Crystal & System & Theory & Bader charge of the reacting B atom at the transition state [e] & Bader charge of the reacting Cl atom at the transition state [e] & Bader charge of the reacting H atom at the transition state [e] \\
\hline
α-cristobalite SiO2(101) with 4.9 single silanols per nm² & reaction O-BCl2* + H → O-BCl* + HCl (ligand's removal by a hydrogen atom; following O-H* + BCl3 → O-BCl2* + HCl; the grafted B is bonded to one O of the surface), 1.63 nm² cell & r²SCAN+rVV10 & 1.76 & -0.35 & 0.16 \\